Calculated properties

Formula, Symmetry, Case, Functional, Computed band gap [eV]
orthorhombic HMgN, Ama2, "(1 1 0) surface, 8.8 Å film", HISS, 3.94